Calculated properties

Th5Sn4 (space group P63/mcm) / r²SCAN+rVV10 / net spin moment: 0.0 μB per atom
cubic scandium aluminum oxide (Sc3Al5O12) (space group Ia-3d, no. 230) / r²SCANh / net spin moment: 0.0 μB per atom
LT-ZrMo2O8 / r²SCAN+rVV10 / net spin moment: 0.0 μB per atom
MgZrF6 (space group P312) / r2SCAN meta-GGA / net spin moment: 0.0 μB per atom